Calculated properties

At the PET-OMat-S (machine-learned potential) level, CoFe [R-3m] (uniaxial strain ∥ [0001]: -0.75%) shows an E(ε) − E(0) of 0.438 meV per atom and an applied uniaxial stress (σ > 0 for tension) of -1.647 GPa.
According to PET-MAD-S 1.6 (machine-learned potential), rhombohedral GeSe (-1% (0001) biaxial strain) (remark: doubtful: it relaxed to a cell whose proportions differ from the given one's by over 8%) has an E(ε) − E(0) of 0.525 meV per atom and a mean in-plane stress (negative in compression) of -0.409 GPa.
At the PBEsol level, alpha-O3Ti2 (uniaxial strain ∥ [0001]: +1%) shows an E(ε) − E(0) of 0.730 meV per atom and an applied uniaxial stress (σ > 0 for tension) of 2.216 GPa.
According to GFN1-xTB (tight binding), GaInN2 [Pmn2_1] (uniaxial [010] strain of +2%, laterally clamped) has an E(ε) − E(0) of 2.727 meV per atom and an applied uniaxial stress (σ > 0 for tension) of 2.864 GPa.
According to SevenNet-0 (machine-learned potential), a sheet of NbSSe (+3% biaxial strain in its plane) has an E(ε) − E(0) of 20.30 meV per atom and a mean normal membrane stress (tension positive) of 3.128 N/m.
At the Stillinger-Weber (force field) level, HgZn4S5 [R3m] (-0.5% uniaxial strain along [1-100]) shows an E(ε) − E(0) of 0.112 meV per atom and an applied uniaxial stress (σ > 0 for tension) of -0.335 GPa.
According to SevenNet-0 (machine-learned potential), Al5Rh2Ru3 [P4/mmm] (+2% (100) biaxial strain) has an E(ε) − E(0) of 7.745 meV per atom and a mean in-plane stress (negative in compression) of 4.441 GPa.
According to PET-OMAD-S (machine-learned potential), Co6Ge6Mg [P6/mmm] (+3% (0001) biaxial strain, out-of-plane dimension fixed) has an E(ε) − E(0) of 24.77 meV per atom and a mean in-plane stress (negative in compression) of 9.751 GPa.
According to PBEsol, Be2MgZn2O5 [Cm] (+3% biaxial strain in the (001) plane) has an E(ε) − E(0) of 8.712 meV per atom and a mean in-plane stress (negative in compression) of 4.760 GPa.
According to rVV10, H6Na2Pt [Fm-3m] (+2% (001) biaxial strain) has an E(ε) − E(0) of 1.119 meV per atom and a mean in-plane stress (negative in compression) of 0.944 GPa.
According to PBEsol, GeS4Sn [I-4] (uniaxial [100] strain of +2.4%, laterally clamped) has an E(ε) − E(0) of 1.126 meV per atom and an applied uniaxial stress (σ > 0 for tension) of 0.703 GPa.
At the optB88-vdW level, As2TiW [Imm2] (+1% (010) biaxial strain) shows an E(ε) − E(0) of 2.419 meV per atom and a mean in-plane stress (negative in compression) of 2.295 GPa.
At the PBE level, C6PbSi5 [P3m1] (-1.2% (0001) biaxial strain) shows an E(ε) − E(0) of 5.065 meV per atom and a mean in-plane stress (negative in compression) of -5.963 GPa.
At the GFN1-xTB (tight binding) level, InGaP2 [Pmn21] (-2.25% biaxial strain in the (001) plane, other dimensions held) shows an E(ε) − E(0) of 12.89 meV per atom and a mean in-plane stress (negative in compression) of -4.020 GPa.
At the SevenNet-0 (machine-learned potential) level, CdF3H3Ti [Pmmm] (uniaxial [010] strain of +2.4%, laterally clamped) shows an E(ε) − E(0) of 4.795 meV per atom and an applied uniaxial stress (σ > 0 for tension) of 3.450 GPa.
According to GFN1-xTB (tight binding), Ga8P5As3 [Pm] (+1.5% biaxial strain in the (100) plane) has an E(ε) − E(0) of 4.152 meV per atom and a mean in-plane stress (negative in compression) of 1.891 GPa.
At the MACE-MPA-0 (machine-learned potential) level, MgZnSi2N4 [P21] (-4.5% uniaxial strain along [001], other dimensions held) shows an E(ε) − E(0) of 23.01 meV per atom and an applied uniaxial stress (σ > 0 for tension) of -15.82 GPa.
According to MACE-MPA-0+D3(BJ) (machine-learned potential), InN6Sc5 [C2/m] (+1.6% (001) biaxial strain, out-of-plane dimension fixed) has an E(ε) − E(0) of 8.596 meV per atom and a mean in-plane stress (negative in compression) of 7.189 GPa.
According to MACE-MPA-0 (machine-learned potential), NbScSn4 [I422] (+1.5% (110) biaxial strain) has an E(ε) − E(0) of 3.323 meV per atom and a mean in-plane stress (negative in compression) of 1.462 GPa.
At the PBEsol level, wurtzite AsIn (+2% (0001) biaxial strain, out-of-plane dimension fixed) shows an E(ε) − E(0) of 8.421 meV per atom and a mean in-plane stress (negative in compression) of 2.453 GPa.
At the rVV10 level, MgCdPb2O4 [I4mm] (+1.6% biaxial strain in the (001) plane, other dimensions held) shows an E(ε) − E(0) of 4.402 meV per atom and a mean in-plane stress (negative in compression) of 2.331 GPa.
At the LDA level, GeSn [R-3m] (+3% (0001) biaxial strain) shows an E(ε) − E(0) of 17.50 meV per atom and a mean in-plane stress (negative in compression) of 3.237 GPa.
At the GFN1-xTB (tight binding) level, Ga3O6Sc [Cm] (+3% (001) biaxial strain, out-of-plane dimension fixed) shows an E(ε) − E(0) of 15.90 meV per atom and a mean in-plane stress (negative in compression) of 7.726 GPa.
At the PET-OMat-S (machine-learned potential) level, a nanosheet of HfS2 (-1% uniaxial strain along the shortest lattice vector) shows an E(ε) − E(0) of 0.888 meV per atom and a uniaxial stress as force per unit width (positive for tension) of -0.745 N/m.